[r2SCAN+U] hollandite KCr₄O₈: Cr quadrupolar coupling constant C_Q (absolute value) = 15.2 MHz, maximum chromium nuclear quadrupole resonance (NQR) frequency = 8.50 MHz
[r2SCAN] tetragonal Sc-Ni-Pt compound Sc₂Ni₂Pt (space group P4/mbm): product of resistivity and electron mean free path along the least favourable axis = 13.9 ×10⁻¹⁶ Ω m²
[r2SCAN+rVV10] triclinic C₁₀H₁₀OS (space group P1̄): number of electrons in occupied 2p states per C atom = 2.9, centroid of the occupied C 2p PDOS (E_VBM = 0) = -4.61 eV, number of electrons in occupied 1s states per H atom = 0.7, centroid of the occupied H 1s PDOS (E_VBM = 0) = -5.79 eV, number of electrons in occupied 2p states per O atom = 4.1, centroid of the occupied O 2p PDOS (E_VBM = 0) = -4.60 eV
[r2SCAN] rhombohedral strontium zinc platinum oxide (Sr₃ZnPtO₆) (space group R3̄c): stiffness matrix element C11 = 203 GPa, stiffness matrix element C12 = 81.8 GPa, stiffness matrix element C13 = 69.4 GPa, stiffness matrix element C33 = 246 GPa, stiffness matrix element C44 = 50.6 GPa, stiffness matrix element C14 = 1.9 GPa
[r2SCAN+rVV10] TaS4 (space group C2/c): conduction-band effective mass along b = 0.25 m₀, m_e* at 11° from the (100) plane normal = 1.8 m₀, electron mass 11° off the c-axis = 4.2 m₀
[r2SCAN] orthorhombic manganese tin sulfide (Mn₂SnS₄) (space group Cmmm), 119Sn Mössbauer spectroscopy: Sn isomer shift δ (vs. CaSnO₃ or SnO₂) = 1.11 mm/s, Sn Mössbauer ΔE_Q = -0.09 mm/s, electric field gradient (EFG) V_zz at tin nuclei = 1.03 ×10²¹ V/m², Sn quadrupolar asymmetry parameter η_Q = 0.50
[r2SCAN] rhombohedral Y-Cu-Ga compound YCuGa₂ (space group R3̄m): unscreened free-electron (Drude) plasma energy = 5.38 eV, unscreened plasma energy (minimum over polarisation directions) = 4.69 eV, lowest plasmon frequency = 13.72 eV, quasi-static Q_LSPR (−ε_1/ε_2) at 633 nm = 0.07, fraction of incident sunlight absorbed by an opaque specimen = 45 %, luminous transmittance of a 10 nm thick film = 40 %
[r2SCAN] orthorhombic La-Ru-Al compound LaRuAl (space group Pnma): electric field gradient (EFG) V_zz at lanthanum nuclei = -5.30 ×10²¹ V/m², La quadrupolar asymmetry parameter η_Q = 0.98, La quadrupolar coupling constant C_Q (absolute value) = 26.4 MHz, maximum lanthanum nuclear quadrupole resonance (NQR) frequency = 5.07 MHz, electric field gradient (EFG) V_zz at ruthenium nuclei = -7.86 ×10²¹ V/m², Ru quadrupolar asymmetry parameter η_Q = 0.10
[r2SCAN] tetragonal barium rhodium zinc germanide (BaRhZn₂Ge) (space group P4/mmm): average Bader volume per Ba atom = 27.5 Å³, average Bader volume per Rh atom = 21.2 Å³, average Bader volume per Zn atom = 19.7 Å³, average Bader volume per Ge atom = 24.6 Å³
[r2SCAN] tetragonal Cu-Ag compound Cu₅Ag (space group P4/mmm): bulk modulus B = 149 GPa
[r2SCAN] hexagonal Pd-Cu-Au-In compound PdCu₂Au₃In₃ (space group P6̄2m): ω_p = 6.51 eV, square root of the mean-square Fermi velocity = 8.93 ×10⁵ m/s, ρ·λ = 11.4 ×10⁻¹⁶ Ω m², minimum plasma frequency = 6.41 eV, largest principal value of ω_p = 6.70 eV, electrical resistivity times electron mean free path (ρ·λ) for transport along the best axis = 9.60 ×10⁻¹⁶ Ω m²
[r2SCAN] tetragonal Hf-Fe-Pt compound HfFePt₂ (space group P4/mmm): ω_p = 4.11 eV, square root of the mean-square Fermi velocity = 5.17 ×10⁵ m/s, ρ·λ = 16.7 ×10⁻¹⁶ Ω m², minimum plasma frequency = 3.79 eV, largest principal value of ω_p = 4.70 eV, electrical resistivity times electron mean free path (ρ·λ) for transport along the best axis = 14.3 ×10⁻¹⁶ Ω m²